1. O at the Σ5 (001) twist grain boundary in bcc Mo, most stable interstitial site, one solute atom per 0.99 nm²: r²SCAN (remark: this method missed its lab check) E_seg relative to an interstitial site in bulk Mo (negative if bound) -2.71 eV